compound, space group, case, method, remark, result
interstitial C at the metastable form of the coincidence interface of Si-terminated NiSi2(111) with N-terminated TiN(111), -, "one solute atom per 0.88 nm², matched at 7:12 surface cells, rotated by 10.9°, TiN strained by -2.8% and -2.8%", PBEsol, "the same calculation in r2SCAN missed its lab check; an idealized interface, with no sites tried inside the TiN; the clean interface may be only metastable; the conductor would break within itself first; the fracture surfaces are metastable", "change in Griffith work of interfacial separation per solute atom (Rice-Wang, negative if embrittling), solute on the NiSi2 fracture surface 0.58 eV"
non-crystalline InGaZnO4 formed by cooling at 270 kelvin per picosecond, -, "O atom (neighbours Ga at 1.89 Å (which has 5 O), Ga at 1.92 Å (4 O), Zn at 1.93 Å (4 O); 3.53 Å from the defect) at interstitial H (charge -1; as H on metal; nearest metals Ga at 1.7 Å, Zn at 1.8 Å, Zn at 2.6 Å, In at 3.0 Å and Ga at 3.1 Å)", r²SCAN, such values missed their lab check; a learned potential made the glass; usually not the lowest form at this charge, oxygen-17 quadrupolar coupling C_Q 5.46 MHz; quadrupolar asymmetry 0.33
"free-standing ZrO2 slab (parent phase: tetragonal P42/nmc, orientation: (112), cation layers: 8)", -, "indexed on a 3.6 × 3.6 × 5.2 Å cell, with 1 × (O added as a peroxide) on each face per 37 Å² cell", r²SCAN+rVV10, not checked against measurements, tensile surface stress along the 5.08 Å in-plane lattice vector (compression negative) -0.97 N/m; in-plane surface stress normal to the 5.08 Å lattice vector (positive = tensile) 5.82 N/m; absolute value of the shear surface stress τxy with x parallel to the 5.08 Å lattice vector 0.02 N/m
Cu, -, "interstitial C (C_i) diffusion, path: the lowest for long-range travel", RPBE, the same calculation in PBEsol missed its lab check, "volume of migration, defined as +∂Em/∂p 2.2 Å^3; dE_m/dε for in-plane biaxial strain, (111) plane (ε > 0 in tension, min. over orientations) -103 meV/%; maximum ∂Em/∂ε_biax over orientations, (111) plane, tensile strain positive 59 meV/%; minimum strain derivative of the migration barrier over orientations, uniaxial stress along [100] (tensile strain positive) -34 meV/%; maximum strain derivative of the migration barrier over orientations, uniaxial stress along [100] (tensile strain positive) 58 meV/%"
CsCl-structured RuAl(110) on both sides of 3.2 N atoms per square nanometre, -, "listed from the bottom up, close-packed rows parallel", r²SCAN + Landauer transport, this method missed its lab check on sharp joins of pure metals; an idealized interface; it has moments that may be an artifact; a lower structure may exist, specific resistance (resistance × area) 0.459 fΩ m²; mean electron reflection probability 38.4 %; Landauer conductance per unit cross-sectional area 0.8367 ×10¹⁵ S/m²
pair of neutral Mn and I atoms in vacuum, -, "lowest electronic state found, relative to the separate atoms", scalar-relativistic PBE0, not checked against measurements, two-body interaction energy at 0.7 Å separation 648.8 eV; two-body interaction energy at 0.8 Å separation 404.1 eV; two-body interaction energy at 0.9 Å separation 260.8 eV; two-body interaction energy at 1 Å separation 169.8 eV; two-body interaction energy at 1.1 Å separation 109.7 eV; two-body interaction energy at 1.2 Å separation 72.44 eV
α-GeTe, -, "Au interstitial, with chemical potentials relative to the elements of 0 eV for Au", r²SCAN+rVV10 with HSE06 band edges, a lower state may be missing; not checked against measurements, charge-state +1 formation energy (EF at the VB maximum) 0.99 eV; defect formation energy E^f for a mid-gap Fermi level 1.35 eV
"oxygen vacancy in amorphous mixed In–Zn oxide, metal ratio In:Zn = 1:3", -, "153-atom sample no. 1, Fermi level at the conduction band minimum, against ½O2", r²SCAN, a learned potential made the glass; not checked against measurements, "defect formation energy at the lowest-energy site, q = +2 1.94 eV; defect formation energy at the lowest-energy site, q = 0 2.76 eV"
gas-phase dissociation GaMe2(SiCl3)⁺ → GaMe(SiCl3) + CH3⁺, -, -, ωB97M-V//ωB97X-D3(BJ), not checked against measurements, ΔE of dissociation at 0 K 4.40 eV
GaMgY, P-62m, r2SCAN structure, PBEsol, -, "ρ₀λ product along a (constant mean free path approximation) 143 ×10⁻¹⁶ Ω m²; ρλ along the c axis at constant λ 55.2 ×10⁻¹⁶ Ω m²; resistivity scaling figure of merit ρλ (constant-λ approximation, from orientation-averaged σ) 93.3 ×10⁻¹⁶ Ω m²"
bare m-WO3(001) surface, -, "ordered monolayer of the carboxylic acid C12H24O3 (R-COOH → RCOO* + H*, R = 11-hydroxyundecyl, H* on a surface anion)", optB88-vdW on rev-vdW-DF2 geometries, "not checked against measurements; a small difference, which magnifies errors; at one density or more, protons moved, so the layer isn't quite the equation's product", "incremental reaction energy per added molecule (1.84 → 3.69 nm⁻², negative if exothermic) -2.9 eV"
"HexSH adsorbed on Mo(110), with half a layer of O in threefold hollows (2×1)", -, "coverage 0.89 per nm², intact", r²SCAN+rVV10, "not checked against measurements; at best metastable, as a reacted form is lower in r2SCAN+rVV10", Ead (negative values indicate attraction to the surface) -1.63 eV
GaAs (F-43m) with Ge replacing 3.12% of the As atoms (6.9×10²⁰ cm⁻³), -, "periodic array of neutral dopants, at the undoped r2SCAN lattice, no spin-orbit coupling", LAK on r²SCAN geometries, not checked against measurements, εv − εF for the undoped host with a jellium background at matched hole concentration 0.221 eV
a-Ga-Zn-O (cation ratio Ga:Zn = 5:1), -, "O atom (bonded to 3 Ga; 3.80 Å from the defect) at an O vacancy holding one H (charge -1; as H on metal; the missing O was bonded to 2 Ga and 2 Zn; nearest metals Ga at 1.4 Å, Ga at 1.7 Å, Ga at 2.1 Å, Ga at 3.0 Å and Ga at 3.6 Å)", r²SCAN, "such values missed their lab check; a learned potential made the glass; metals trap two of the electrons, and in HSE06 such forms are almost never as stable as charge +1", oxygen-17 quadrupolar coupling C_Q 5.91 MHz; quadrupolar asymmetry 0.57
zircon-type HfSiO4, -, "F on the O site, charge 0, spin 1/2, about Cs symmetry, nucleus: F with 2 Hf at 2.09 to 2.24 Å and 1 O at 2.39 Å, part of the defect, 2.56 Å from the atom with the most spin", r²SCAN on HSE06 geometries, this charge is never the stable one, spin-up minus spin-down electron count in the atom's Voronoi cell 0.000 electrons
"a 3-atom Au cluster on bare cubic TaN(100), distorted", -, unreacted with the surface, PBEsol, "the same calculation in r2SCAN+rVV10 missed its lab check; a soft, vacancy-free slab, unlike the real crystal", energy of the heaped or upright form less the flat-lying form 0.95 eV
aqueous oxidation of the Si-Sb bond of SiH2(OH)-SbH2 (a cluster model of antimony-doped silicon) by H2O2, -, "3 further explicit waters, etchant at 1 mol/L, multistep oxidation", DLPNO-CCSD(T)/CBS//B3LYP-D4 plus ωB97M-V/SMD solvation, this method missed its lab check, "effective activation Gibbs energy at 25 °C (maximum rise above the lowest preceding minimum, reactants included) 88.0 kJ/mol; log₁₀(k_TST/s⁻¹) per bond (25 °C, [etchant] = 1 M) -2.6"
GaAs, -, "C interstitial, charge +1, spin 1/2, about C2v symmetry, nucleus: As with 4 Ga at 2.36 to 2.48 Å, 3.53 Å from the atom with the most spin, mean of 2 alike", r²SCAN on HSE06 geometries, the isotropic part lacks core polarization; in a test radical the isotropic part was over 25% off the all-electron value, ⁷⁵As isotropic hfcc 40.9 MHz; ⁷⁵As dipolar hyperfine coupling A_dip (A∥ = A_iso + 2A_dip) 10.1 MHz
TiSi2 (C54) (133) twin boundary, -, with a the shortest axis and c the longest, PBEsol + Landauer transport, the same calculation in r2SCAN missed its lab check on pure metals' clean boundaries, specific resistance (resistance × area) 1.78 fΩ m²; mean electron reflection probability 52.6 %; Landauer conductance per unit cross-sectional area 0.2951 ×10¹⁵ S/m²
Pt2Si, I4/mmm, -, RPBE + Boltzmann transport, the same calculation in r2SCAN missed its lab check, "ρa(373 K), phonon-limited 6.76 μΩ cm; ρph along the c axis at 373 K 4.83 μΩ cm; direction-averaged phonon-limited resistivity at 373 K 5.97 μΩ cm"
4H-SiC, P6_3mc, "Pd on the Si site, on the hexagonal site of Si, net spin 1 μB at charge +1 and 2 μB at charge 0", r²SCAN + one-dimensional multiphonon theory with HSE06 coupling, "from an extrapolated curve; other routes probably dominate; such values missed their lab check badly, and real capture can be far faster", "hole-capture cross section of the 0 charge state at 300 K, direct multiphonon process 1.3e-16 cm²"
a-InGaZnO (In:Ga:Zn = 1:1:2), -, "O atom (bonded to 2 In and 2 Zn; 2.36 Å from the defect) at interstitial H (charge -1; as H on metal; nearest metals In at 1.8 Å, In at 1.9 Å, Zn at 2.2 Å, Zn at 2.9 Å and Zn at 3.2 Å)", HSE06 on r²SCAN geometries, such values missed their lab check; a learned potential made the glass; usually not the lowest form at this charge; includes a lasting rearrangement of the glass, oxygen-17 quadrupolar coupling C_Q 2.58 MHz
diamond cubic Si, Fd-3m, "Tl on Si's site, charge -1, no free-carrier scattering, 1e20 defects/cm³", PBEsol (partly with r²SCAN force constants) + T-matrix and Boltzmann transport, the same calculation in r2SCAN missed its lab check on dopants that give free carriers, lattice thermal conductivity (LTC) at T = 200 K 65.5 W/mK; lattice thermal conductivity (LTC) at T = 400 K 41.0 W/mK; lattice thermal conductivity (LTC) at T = 600 K 30.0 W/mK
gas-phase dissociative electron attachment e⁻ + SiMe2F2 → SiMe2F⁻ + F, -, -, CCSD(T)//ωB97X-D3(BJ), not checked against measurements, thermochemical threshold at 0 K 5.87 eV